DFT results

reduced-density amorphous InGaZnO4 (ρ = 5.24 g cm⁻³), Ga atom (bonded to 4 O; 3.90 Å from the defect) at an O vacancy (charge +2; the missing O was bonded to 2 In and 1 Zn; nearest metals In at 2.0 Å, In at 2.1 Å, Zn at 2.3 Å, Ga at 3.1 Å and Zn at 3.2 Å) / LAK on r²SCAN geometries (remark: such values missed their lab check; a learned potential made the glass; includes a lasting rearrangement of the glass) / quadrupole coupling C_Q of ⁷¹Ga 24.6 MHz